Zr3Pt2CuIn2Sb (Amm2), (131) surface
functional: r²SCAN
surface energy: 1.15 J/m²